crystal	space group	system	functional	remark	C_Q(⁶⁹Ga) [MHz]	asymmetry parameter η	N↑ − N↓ in the atom's Voronoi cell [electrons]	s-projected spin magnetization within the atom's PAW sphere [electrons]	p-orbital spin population in the atom's PAW sphere [electrons]	d contribution to the site's PAW-sphere spin magnetisation [electrons]
wurtzite GaN	P63mc	P on N's site next to interstitial F, charge 0, spin 1/2, about Cs symmetry, nucleus: Ga with 3 N at 1.91 to 1.93 Å and 1 P at 2.27 Å, 2.27 Å from the atom with the most spin	HSE06	this charge is never the stable one	36.0	0.19	0.121	0.008	0.077	0.021